crystal; space group; case; theory; transition level above valence band (+1/0) [eV]; transition level below conduction band (+1/0) [eV]; transition level above valence band (0/-1) [eV]; transition level below conduction band (0/-1) [eV]
Ge4SeS3; P-1; Ga on Ge's site, site 2i at 0.38 0.25 0.88; DD-RSH-CAM; 0.38; 1.24; 0.57; 1.05